Calculated properties

Formula & System & Method & Remark & ¹¹⁵In C_Q [MHz] \\
\hline
a-InGaZnO$_{4}$ (cooling rate 270 K/ps) & In atom (bonded to 5 O and 1 H; to 5 O without the defect; 1.87 Å from the defect) at interstitial H (charge -1; as H on metal; nearest metals Zn at 1.7 Å, In at 1.9 Å, Zn at 2.6 Å, Ga at 2.8 Å and Ga at 3.0 Å) & LAK on r2SCAN geometries & such values missed their lab check, which had only other elements; a learned potential made the glass; usually not the lowest form at this charge & 202 \\